First-principles data

compound, symmetry, system, functional, remark, result
Ba2In4GeSn3, P-4m2, -, r2SCAN, -, electronic density of states near the Fermi level (within about 0.4 eV) 0.324 states/eV per atom
K8CaSe9, P1, close pair, r2SCAN, -, shortest Ca···Ca pair distance d_min 4.006 angstrom
Mn2Co2SiGe, Pmn21, -, PBEsol, -, magnetic moment 1.15 μ_B/atom
SrMgAl4, P6/mmm, -, PBEsol, -, E_form -0.13 eV/atom
NaO2Br, P21/c, -, r2SCAN+SOC, -, theoretical band gap Eg 2.58 eV
Y2FePt3Si4, C222, "Lu_Y, 1 out of 6", r2SCAN+SOC, -, electronic density of states near the Fermi level (within about 0.4 eV) 0.379 states/eV per atom
NbCr2Se6, C2/m, "neutral Se vacancy (next to 3 Cr), 27-atom cell", r2SCAN+rVV10, -, electronic density of states near the Fermi level (within about 0.4 eV) 0.299 states/eV per atom; spin polarization near the Fermi level 57.56 %; cell spin magnetic moment 16.63 μ_B; largest local spin magnetic moment μ_spin 2.908 μ_B
Sc3Pd12Sb, P4/mmm, "v_Sc× (site 1 of 2), supercell of 32 atoms", r2SCAN, -, electronic density of states near the Fermi level (within about 0.4 eV) 0.615 states/eV per atom
IrWO5, Amm2, "W_Ir×, 28-atom cell, μi = μi(pure element)", HSE06, doubtful: it includes the strain energy of another functional's geometry, formation energy -5.65 eV
Mg2CuF8, C2/m, -, r2SCAN0, -, largest local spin magnetic moment μ_spin 0.880 μ_B; median ħω of optical transitions 3.827 eV
MgYNi2Si2, P-3m1, "(10-10) surface, 7.0 Å film", r2SCAN, -, electron work function 4.69 eV
HfTa5C6, P4/mmm, "v_C× (site 4 of 4), supercell of 48 atoms", r2SCAN, -, electronic density of states near the Fermi level (within about 0.4 eV) 0.292 states/eV per atom
YPdAs, -, "thin (100)-oriented layer, ~14 Å thick, indexed on the ordered crystal's axes", HSE06, -, electron work function 2.37 eV
U3Fe2PtGa3, P-6, -, PBEsol, doubtful, cell volume per atom 16.6 Å³ per atom
Cd4HgO5, C2/m, "(100) slab, d_slab = 9.6 Å", r2SCAN, -, theoretical band gap Eg 0.00 eV
Ta4AlGe, I422, "(100) slab, d_slab = 12.5 Å", SOGGA, doubtful: it includes the strain energy of another functional's geometry, specific surface energy 2.95 J/m2
Ga3Al4As6Sb, Imm2, "Ga_Al× (site 1 of 4), supercell of 28 atoms", vdW-DF-cx, -, theoretical maximum gap around the Fermi energy 0.808 eV; theoretical gap between the highest occupied and lowest unoccupied levels 0.808 eV
In2GaAs3, P21, "Ga_In× (site 2 of 2), 24-atom cell, μi = μi(pure element)", HSE06, doubtful: it includes the strain energy of another functional's geometry, formation energy -0.14 eV
Ba2Ca3Ag2, C2/m, "(110) surface, 8.4 Å film", r2SCAN+SOC, -, electronic density of states near the Fermi level (within about 0.2 eV) 0.964 states/eV per atom
BiSb7, R3m, -, PET-OMAD-S (machine-learned potential), -, bulk modulus 41 GPa
CsRb2Au3SbAs, R3m, -, r2SCAN+D3(BJ), doubtful, electron effective mass m* 0.34 m_0
Ta2AlC MAX phase, P63/mmc, -, WC, -, electronic density of states near the Fermi level (within about 0.4 eV) 0.325 states/eV per atom
Ga2S2Te, I41md, "Sb_Te, 1 out of 8", LDA, doubtful: it includes the strain energy of another functional's geometry, substitution energy E_sub 1.29 eV
SiO2, Cc, "Br_O (site 2 of 4), 1 out of 24", HSE06, -, substitution energy E_sub 6.33 eV
HfVGe, P4/nmm, "(100) surface, 14.6 Å film", r2SCAN, -, average nearest-neighbor distance 2.609 angstrom; vertical distance between the film's topmost and bottommost nuclei 13.14 angstrom; shortest interatomic contact 2.513 angstrom
SrAg6As2, P4/mmm, "Sr_Ag× (site 3 of 3), 36-atom cell, μi = μi(pure element)", r2SCAN, -, formation energy -0.48 eV
FeCo4Ni4, I4/mmm, "(001) slab, d_slab = 3.5 Å", r2SCAN+rVV10, -, magnetic moment 1.62 μ_B/atom
CrIr5, Amm2, "neutral Cr-on-Ir antisite (site 1 of 5), 36-atom cell", HSE06, -, electronic density of states near the Fermi level (within about 0.4 eV) 0.655 states/eV per atom
AuCuSnBi, P3m1, -, r2SCAN, -, electronic density of states near the Fermi level (within about 0.2 eV) 0.426 states/eV per atom
MnPd2Ga, -, "thin (100)-oriented layer, film thickness ca. 8 Å, Miller indices {110} in the underlying tetragonal lattice, Cd substitution at the outermost Ga positions", PBEsol, doubtful, electronic density of states near the Fermi level (within about 0.2 eV) 0.518 states/eV per atom; spin polarization near the Fermi level -37.91 %
WCo2Ni, I-4m2, "(100) slab, d_slab = 3.5 Å", PBEsol, doubtful: this method may have relaxed the cell to another structure than the given one, electron work function 4.84 eV
Fr2SnI4, -, "thin (100)-oriented layer, approximately 12 Å thick, indexed in the ordered unit cell, with Cl on the outermost I sites", PBEsol, -, electron affinity 3.08 eV